Simulation summary

Task: estimate the EAM (force field) result for Ti5Pd (P4/mmm, tetragonal) (+1.6% strain applied along the [001] axis).
Answer: volume 17.5 Å³ per atom

Task: estimate the WC result for RbCaLuF6 (P-6).
Answer: electron effective mass 0.52 electron masses